Task: estimate the vdW-DF-C09 result for Y3ScB8 (space group P6/mmm) (remark: doubtful: it includes the strain energy of another functional's geometry).
Answer: formation energy referenced to the P6/mmm phases of ScB2 and YB2 20.45 meV atom⁻¹